1. orthorhombic PdSi (space group Pnma), substrate-free layer, 1.21 nm thick, parallel to the (010) plane, 7 atomic layers: RPBE on rescaled r2SCAN geometries (remark: not checked against measurements) per-atom excess energy E_exc vs. bulk (0 K) 0.175 eV/atom, excess energy normalized by the nominal surface area at 0 K 1.12 J/m2
2. W on the Si sublattice at the (131) twin in C54 TiSi2, 2.74 solute atoms per nm², with a the shortest axis and c the longest: DFT (r2SCAN) shortest W–Si interatomic distance 2.47 Å, shortest W–Ti interatomic distance 2.76 Å, Q_Bader of solute W -0.07 e, grain boundary expansion relative to the clean boundary, measured along the boundary normal 0.13 Å
3. gaseous Hf(O)H2, name: dihydridooxohafnium: binary-encounter-Bethe (BEB) theory on G0W0 levels//ωB97X-D3(BJ) (remark: not checked against measurements) total electron impact ionisation cross-section at 100 eV 7.39 Å², total electron impact ionisation cross-section at 200 eV 5.89 Å², total electron impact ionisation cross-section at 500 eV 3.49 Å², total electron impact ionisation cross-section at 1000 eV 2.12 Å²
4. a-Ga-Zn-O (cation ratio Ga:Zn = 2:1), Ga atom (neighbours O at 1.87, 1.87 and 1.93 Å; H at 1.55 Å; nearest metal Zn at 2.80 Å; 1.55 Å from the defect) at an O vacancy holding two H (charge 0; as two H on metals; the missing O was bonded to 2 Ga and 1 Zn; nearest metals Ga at 1.7 Å, Ga at 1.9 Å, Zn at 2.0 Å, Zn at 3.0 Å and Ga at 3.1 Å): DFT (r2SCAN) (remark: such values missed their lab check; a learned potential made the glass) NQCC C_Q for Ga-71 -25.1 MHz, electric field gradient asymmetry parameter 0.25
5. wurtzite GaN with Zn on 8.33% of the cation sites and Hf on 8.33% of the cation sites, (0001) film at -2% biaxial strain, one quasi-random Ga40Zn4Hf4N48 cell, lowest unconstrained path found for polarization reversal in 48 formula units: HSE06 on r2SCAN+rVV10 geometries calculated band-gap energy (at the transition state) 2.92 eV
6. Au(100) slab, initially bare, with F surface coverage of 8.9 atoms per square nanometre, removal of one surface atom as AuF(g), 1.34 nm² cell: rev-vdW-DF2//r2SCAN+rVV10 (remark: not checked against measurements; a rebuilt layer, which a real surface needn't reach; an upper bound) lowest-energy removal cost among the sites examined, any ligands taken off the surface 2.78 eV
7. Si dangling bond (backed by two N and one O) with an added NH2 near the Si4O5N2/Si(001) interface, 4.1 Å into the amorphous Si4O5N2 from interface 1: DFT (r2SCAN) (remark: one site in one model; the passivant also bonds to other atoms; this method missed its lab check) d(N-H), q = 0 1.015 Å, ωe of the N-H stretch, charge state 0 3501 1/cm, anharmonic N-H stretch wavenumber, charge state 0 3353 1/cm, harmonic N-D bond-stretching wavenumber, charge state q = 0 2558 1/cm, anharmonic N-deuterium stretching vibrational frequency in the 0 charge state 2479 1/cm
8. reaction RhO(EtCp)* → Rh(EtCp)* + O* on Rh(100): rev-vdW-DF2 stretched Rh-O bond length in the TS geometry (bond breaking) 2.81 Å, imaginary frequency of the transition state (magnitude, rigid slab) 54 1/cm, net adsorbate charge at the transition state from Bader analysis -0.93 e, ZPE(TS) − ZPE(reactant state) -0.02 eV
9. HfO2 on (001) silicon, O atom (bonded to 1 Si at 1.63 Å and 1 Hf at 1.98 Å with an angle of 148°; 3.2 Å from the defect's centre; 0.9 Å into the amorphous HfO2 from the interface) at a Si dangling bond (backed by three Si) (charge -1; 0.3 Å into the Si from the interface) in a stack: HSE06 ΔSCF (remark: atoms' shifts narrowly missed their lab check; one small model of the interface) O 1s core-level shift relative to the same atom in the defect-free structure -0.36 eV
10. a-SiO2 (4.1 OH/nm²), band of the O-H stretch of OH bonded to Si (one mode per cell) at the reacting site after the step O-H* + (O)2Hf(C5H5)(NMe2)* → (O)3Hf(C5H5)* + HNMe2 (earlier: HfCp(NMe2)3 binds at O-H and loses NMe2 as HNMe2, then the grafted group loses NMe2 as HNMe2 to another O-H), 1.5 nm² cell: rev-vdW-DF2 (remark: such values missed their lab check in r2SCAN+rVV10; one small patch, and a learned potential made the glass; the product may have lower forms) harmonic vibrational wavenumber ν̃ 3690 1/cm
11. hexagonal GaN, Mn dopant on a Ga site neighboring an As dopant on a N site, charge +2, spin 1, about C3v symmetry, nucleus: Ga with 4 N at 1.91 to 2.01 Å, 2.91 Å from the atom with the most spin, mean of 3 alike: r2SCAN on HSE06 geometries nuclear quadrupole coupling constant (NQCC) of gallium-69 26.5 MHz, atomic spin population (Voronoi partitioning) 0.009 electrons
12. interstitially incorporated O close to where the SiO2 film meets the 4H-SiC(11-20) substrate, 0.8 Å into the amorphous SiO2 from interface 1, bonded to 2 Si at charge +1, bonded to 2 Si at charge -2: HISS (remark: one site in one model; its rebonding leaves an atom further out short of a bond; the defect moves or rebonds away from this site; not converged with the cell's size; its depth differs with its charge; the same calculation in HSE06 missed its lab check) Fermi level above the 4H-SiC VBM at which charge states -1 and -2 have equal formation energy 2.12 eV
13. non-crystalline In–Ga–Zn oxide with [In]:[Ga]:[Zn] = 2:3:1, O atom (neighbours Zn at 1.93 Å (which has 4 O), In at 2.08 Å (4 O), In at 2.10 Å (5 O); 2.38 Å from the defect) at an O vacancy holding two H (charge 0; as two H on metals; the missing O was bonded to 2 In and 1 Ga; nearest metals Ga at 1.8 Å, In at 2.1 Å, In at 2.5 Å, Ga at 3.0 Å and Zn at 3.0 Å): LAK ΔSCF on r2SCAN geometries (remark: not checked against measurements; a learned potential made the glass) O 1s chemical shift in binding energy, referenced to the average of all O sites in the defect-free film 0.02 eV
14. one V atom on a free-standing h-BN sheet, one layer thick, with a 21.8° grain boundary built from 5-7 dislocation cores with N-N bonds: RPBE on r2SCAN+rVV10 geometries (remark: not checked against measurements) energy barrier for passing through the monolayer from its lowest-energy site 3.23 eV
15. reaction Ni(CH2CHCH2)(Cp)* → Ni(cyclo[CCHCHCHCH])(CH2CHCH2)* + H* on Ni-terminated δ-Ni2Si(100) (axes b < a < c) precovered with 5.7 CH3 per nm², 1.05 nm² cell: harmonic transition-state theory on RPBE//rev-vdW-DF2 (remark: the layer rearranges into a higher form than its reference, and a lower one may exist; the barrier may be too low, as DFT didn't follow the whole path; any barrier to entering the layer is left out; may be too fast, as any rise to the separated fragments isn't counted) log10 γ (reaction probability per gas-phase collision with the surface, no blocking by the layer, 300 °C) -17.8
16. monoclinic ZrO2, C interstitial defect, net spin 0 μB at charge +2 and 1 μB at charge +1: DD-r2SCAN (remark: one charge is never the lowest (negative U)) mass-weighted atomic displacement between the relaxed +2 and +1 charge states 2.20 amu^½ Å, maximum displacement of any atom between the q = +2 and q = +1 geometries 0.17 Å